{"compound": "Rb₂WBr₆", "space_group": "Fm3̄m", "method": "HLE17", "density of states N(E) averaged over approximately E_F ± 0.2 eV [states/eV per atom]": 1.388}